{"formula": "hexagonal Sc4C2SSe", "sg": "P-6m2", "case": "P_C, 1 out of 8", "xc": "HSE", "density of states within about 0.4 eV of the Fermi level [states/eV per atom]": 0.121}
{"formula": "rhombohedral yttrium zirconium tantalum nitride (Y3Zr3TaN8)", "sg": "R-3m", "case": "Nb_Zr, 1 out of 12", "xc": "GGA-PBEsol", "density of states within about 0.4 eV of the Fermi level [states/eV per atom]": 0.172}
{"formula": "rhombohedral Mg4RhPd2Ag intermetallic", "sg": "R-3m", "case": "Vac_Pd (q = 0), periodic cell with 32 atoms", "xc": "GGA-PBEsol", "density of states within about 0.4 eV of the Fermi level [states/eV per atom]": 0.401}
{"formula": "orthorhombic VRuCoPt intermetallic", "sg": "Pmmm", "case": "Va_Pt (q = 0), periodic cell with 32 atoms", "xc": "r²SCAN+SOC", "density of states within about 0.4 eV of the Fermi level [states/eV per atom]": 0.842}
{"formula": "tetragonal Mo5RuAl2 intermetallic", "sg": "P-4m2", "case": "Al_Ru (q = 0), periodic cell with 32 atoms", "xc": "HISS", "density of states within about 0.4 eV of the Fermi level [states/eV per atom]": 0.390}
{"formula": "GeSi9C2", "sg": "Pmm2", "case": "Pb substituting for Si (site 2 of 9), 1 in 36", "xc": "GFN1-xTB (tight binding)", "density of states within about 0.4 eV of the Fermi level [states/eV per atom]": 0.099}
{"formula": "rhombohedral manganese cobalt silicide (Mn3CoSi4)", "sg": "R3", "case": "Fe_Co, 1 out of 4", "xc": "r²SCAN+rVV10", "density of states within about 0.4 eV of the Fermi level [states/eV per atom]": 0.461, "spin polarisation near the Fermi level [%]": -47.08, "net spin moment of the cell [μB]": 26.02, "largest spin moment on one atom [μB]": 2.202}
{"formula": "tetragonal lanthanum palladium zinc germanide (LaPdZnGe2)", "sg": "I-4m2", "xc": "GGA-PBEsol", "density of states within about 0.4 eV of the Fermi level [states/eV per atom]": 0.256}
{"formula": "rhombohedral platinum nickel selenide (Pt3NiSe8)", "sg": "R-3m", "case": "Br_Se (next to 3 Pt), 1 out of 32", "xc": "r²SCAN", "density of states within about 0.4 eV of the Fermi level [states/eV per atom]": 0.247}
{"formula": "monoclinic Sc3Y3P2As3Sb", "sg": "Cm", "xc": "DFT-LDA", "density of states within about 0.4 eV of the Fermi level [states/eV per atom]": 0.157}
{"formula": "tetragonal ScPd14Ag intermetallic", "sg": "P4/mmm", "case": "Vac_Pd (q = 0) (site 4 of 5), periodic cell with 32 atoms", "xc": "HSE", "density of states within about 0.4 eV of the Fermi level [states/eV per atom]": 0.754}
{"formula": "trigonal SnTaS2Se2", "sg": "P-3m1", "case": "Sb_S, 1 out of 8", "xc": "GGA-PBEsol", "density of states within about 0.4 eV of the Fermi level [states/eV per atom]": 0.377}
{"formula": "orthorhombic Ca5Hg3 intermetallic", "sg": "Fmmm", "case": "In_Hg (9-fold site), 1 out of 12", "xc": "AM05", "density of states within about 0.4 eV of the Fermi level [states/eV per atom]": 0.870}
{"formula": "hexagonal Ba3Sr2Al5Sn intermetallic", "sg": "P-6m2", "case": "Ba_Sr (q = 0), periodic cell with 33 atoms", "xc": "HSE", "density of states within about 0.4 eV of the Fermi level [states/eV per atom]": 0.331}
{"formula": "orthorhombic Ta5Si3 (pentatantalum trisilicide)", "sg": "Fmmm", "case": "Au_Si (10-fold site), 1 out of 12", "xc": "HSE03", "density of states within about 0.4 eV of the Fermi level [states/eV per atom]": 0.257}
{"formula": "Sr6Zn5Al", "sg": "Cmmm", "xc": "GGA-PBEsol", "density of states within about 0.4 eV of the Fermi level [states/eV per atom]": 0.664}
{"formula": "monoclinic Zr4GeP2", "sg": "P21/m", "case": "Vac_Zr (q = 0) (next to 4 P), periodic cell with 28 atoms", "xc": "optB88-vdW", "density of states within about 0.4 eV of the Fermi level [states/eV per atom]": 0.524}
{"formula": "tetragonal TiTaMo2 intermetallic", "sg": "P4mm", "xc": "GGA-PBEsol", "density of states within about 0.4 eV of the Fermi level [states/eV per atom]": 0.999}
{"formula": "cubic niobium silicide (NbSi)", "sg": "P213", "case": "H_i (q = 0), periodic cell with 32 atoms", "xc": "GGA-PBEsol", "density of states within about 0.4 eV of the Fermi level [states/eV per atom]": 0.463}
{"formula": "monoclinic palladium platinum telluride (PdPt23Te12)", "sg": "Cm", "xc": "r²SCAN", "density of states within about 0.4 eV of the Fermi level [states/eV per atom]": 0.428}
{"formula": "Mg9Si5", "sg": "P63/m", "case": "In substituting for Si (site 3 of 3), 1 in 10", "xc": "HSE", "density of states within about 0.4 eV of the Fermi level [states/eV per atom]": 0.125}
{"formula": "Pt4NiCu11", "sg": "Fmmm", "case": "neutral Cu vacancy (site 3 of 5), 32-atom cell", "xc": "GGA-PBEsol", "density of states within about 0.4 eV of the Fermi level [states/eV per atom]": 0.692}
{"formula": "trigonal Zr6AuSn2 intermetallic", "sg": "P31m", "case": "Au_Sn (q = 0), periodic cell with 27 atoms", "xc": "HSE", "density of states within about 0.4 eV of the Fermi level [states/eV per atom]": 0.792}
{"formula": "orthorhombic Mg7InCu2Ga2 intermetallic", "sg": "I212121", "case": "dopants on mutually distant sites", "xc": "HSE", "density of states within about 0.4 eV of the Fermi level [states/eV per atom]": 0.319}